Simulation summary

Crystal & Space group & System & Theory & Remark & Result \\
\hline
hcp Ru (20$\bar{2}$1)[1$\bar{2}$10] symmetrical tilt grain boundary containing Sn & - & substituted for Ru, areal solute concentration 1.39 atoms/nm² & r2SCAN + Landauer transport & this method missed its lab check on pure metals' clean boundaries; may not be converged & ΔRA relative to the clean boundary 0.103 fΩ m²; specific resistance 0.569 fΩ m²; mean electron reflectance 46.1 %; areal Landauer conductance 0.8096 ×10¹⁵ S/m² \\
HF* → F* + H* elementary step on the (112) facet of tetragonal MoSi$_2$ (Si termination, 9.7 F/nm² precoverage) & - & cell cross-section 1.24 nm^2 & harmonic transition-state theory on optB88-vdW//rev-vdW-DF2 & the same calculation in rev-vdW-DF2 missed its lab check on clean surfaces' barriers; the surface itself rearranges; may include a further rebuilding of the surface & log10(k$_f$/s⁻¹) at 200 °C 6.1; log10(k$_f$/s⁻¹) at 300 °C 7.1; log10(k$_f$/s⁻¹) at 400 °C 7.9; log10(k$_{rev}$/s⁻¹) at 300 °C, per site at unit coverages 0.6; log10 of the reactive uptake coefficient at 300 °C, excluding site blocking by the layer -4.6 \\
Si(001)-(2×1) with all other surface sites capped by H & - & reaction GeH3SiH3(g) → GeH3* + SiH3* (dissociative adsorption) at neighbouring atoms of two dimers in one row (bare Si and bare Si), periodic surface cell, 2.36 nm² & HSE06-D3(BJ)//r2SCAN+rVV10 & r2SCAN+rVV10 missed its lab check on barriers; other bonds change too; the product isn't quite the equation's & activation energy for the back reaction 1.16 eV \\
a single Cr adatom on W(100) & - & - & DFT (PBEsol) & the same calculation in r2SCAN+rVV10 missed its lab check on metal adatoms; a lower site may have been missed; functionals disagree on its spin & atomic adsorption energy with respect to the isolated atom (negative means binding) -4.443 eV \\
monoclinic HfO2 & P21/c & Y on Hf's site next to interstitial H, charge +1, spin 1/2, about C1 symmetry, nucleus: O with 3 Hf at 2.05 to 2.14 Å, 2.68 Å from the atom with the most spin & hybrid DFT (HSE06) & - & ¹⁷O A-tensor eigenvalue of smallest magnitude 1.83 MHz; ¹⁷O A-tensor eigenvalue of intermediate magnitude 2.22 MHz; oxygen-17 hyperfine interaction tensor eigenvalue farthest from zero -10.1 MHz; core contribution to the ¹⁷O Fermi contact term 3.26 MHz \\
clean (111) surface of iridium & - & band of the antisymmetric deformation of CH3 bonded to Si (6 modes per cell) at the reacting site after the step SiHMe3 → SiMe3* + H*, supercell cross-section 1.0 nm² & r2SCAN+rVV10 & not checked against measurements; the product may have lower forms & infrared intensity I$_⊥$ (per cell, field perpendicular to the surface plane) 3.1 km/mol \\
hafnium zirconate & P2$_1$, #4 & bismuth replacing hafnium, atomically ordered alloy & hybrid DFT (HSE06) & - & closest bismuth–oxygen distance, charge state +1 2.04 Å; off-center distance of the Bi dopant, charge state +1 0.05 Å; closest bismuth–oxygen distance, charge state -1 2.17 Å; off-center distance of the Bi dopant, charge state -1 0.11 Å \\
aqueous-phase scission of the silicon–germanium bond in Si(GeH$_3$)(OH)F-GeH$_3$ (a molecular model for SiGe) by the HF$_2$⁻ ion & - & associative pathway, 3 additional explicit waters, etchant concentration 1 mol/L & LC-ωPBE-D3(BJ)/SMD//B3LYP-D4 & this method missed its lab check; the vibrations don't confirm a saddle & Gibbs energy at 25 °C of the second transition state, where the silicon–germanium bond breaks, referenced to infinitely separated reactants 62.9 kJ mol⁻¹ \\
zirconium orthosilicate & I4$_1$/amd, #141 & nitrogen replacing oxygen, total magnetic moment 2 μB for q = +3 and 1 μB for q = +2, metastable configuration at q = +2 & DFT (r2SCAN) & one charge is never the lowest (negative U); the same atoms are lower as another defect; this method missed its lab check & charge-state transition level (3+/2+) referenced to the VBM 0.89 eV; charge-state transition level (3+/2+) under the CBM 4.34 eV \\
(101) surface of α-cristobalite SiO$_2$ with a single-silanol density of 4.9 nm⁻² & - & Sb atom (in C5H14OSbSiTe; bonded to O and Te, and to O of the surface) of the adsorbed product of the step O-Sb(OEt)2* + Te(SiMe3)2 → O-Sb(OEt)(Te(SiMe3))* + SiMe3(OEt) (earlier: Sb(OEt)3 binds at O-H and loses OEt as EtOH), coverage 0.61 × 10¹⁴ cm⁻² & PBEsol ΔSCF on r2SCAN+rVV10 geometries & its lab check passed, but had no case like this; its calibration, in a metal, may not carry over; the product may have lower forms; less sure, as electrons probably drifted into a level that the hole pulls down & Sb 3d5/2 binding energy (referenced to the vacuum level of the adsorbate-free surface, calibrated to one measured line) 535.68 eV \\
the aqueous cleavage of the Si-N bond of Si(OSiH3)2(NH2)-NHSiH3 (a cluster model of silicon oxynitride) by H2PO4⁻ & - & 3 further explicit waters, etchant at 1 mol/L, an alternative to the lowest path found, associative path & PBE0-D3(BJ)/SMD//B3LYP-D4 & this method missed its lab check; ωB97M-V's Si-N barriers are far below those from measured etch rates & Gibbs energy of activation at 25 °C taken as the largest increase from the reactants or any preceding minimum 43.9 kJ mol⁻¹ \\
HfO$_2$/Ge(001) & - & O atom (bonded to 1 Ge at 1.73 Å and 1 Hf at 2.00 Å with an angle of 171°; 3.7 Å from the defect's centre; 0.8 Å into the amorphous HfO2 from the interface) at a Ge dangling bond (backed by three Ge) (charge -1; 0.2 Å into the Ge from the interface) in a stack & r2SCAN ΔSCF on HSE06 geometries & atoms' shifts narrowly missed their lab check; one small model of the interface & defect-induced shift in the O 1s binding energy of the same atom -0.32 eV \\
Y$_2$O$_3$ glass & - & reaction Y-O + H2 → Y-H + H-O of one molecule with one Y-O bond, one site chosen for a low-lying transition state, bond length 2.32 Å, 6 O on the attacked Y, 3 Y on the leaving O at 96° and 131° to the bond, molecule alongside prior to reaction & r2SCAN+rVV10 & a learned potential made the glass; other bonds change too & d(Y–O) between the attacked and leaving atoms 3.17 Å; r(Y_attacked–H_mol) for the molecule's attacking atom 2.68 Å; internuclear distance r between the attacking and transferred H atoms of the molecule 0.77 Å; d(O_leaving–H_transferred) 1.96 Å \\
amorphous indium-zinc oxide (5:1 In:Zn) & - & O atom (bonded to 4 In; 3.77 Å from the defect) at an O vacancy with one H 2.8 Å away (charge -1; as H on metal; the missing O was bonded to 2 In and 1 Zn; the metals nearest to the vacant site are In at 1.8 Å, Zn at 1.9 Å, In at 2.5 Å, Zn at 2.7 Å and In at 3.6 Å) & LAK on r2SCAN geometries & such values missed their lab check; a learned potential made the glass; it may ionize in a larger cell; metals trap two of the electrons, and in HSE06 such forms are almost never as stable as charge +1 & C_Q(¹⁷O) 2.14 MHz \\
scandium-doped tetragonal ZrO$_2$ (space group P42/nmc) with Sc on 12.5% of its cation sites and compensating vacancies on 3.12% of its O sites & - & polar-phase (001) in-plane lattice, ε$_∥$ = -2%, this phase in its lowest-energy epitaxial orientation, single quasirandom Zr$_{28}$Sc$_4$O$_{62}$ supercell & DFT (PBEsol) & not checked against measurements & mean high-frequency relative permittivity 5.48 \\
CdF2(111) & - & ligand transfer F* + AlCl(CH3)2 → Cl* + AlF(CH3)2, which hands Cl to a top Cd atom (originally bonded to 7 F), 1.50 nm² cell & r2SCAN+rVV10 & - & ZPE correction to E$_{ads}$ before reaction 0.05 eV; ΔE$_{ZPE}$ for the reaction, from isolated reactants to isolated products 0.01 eV \\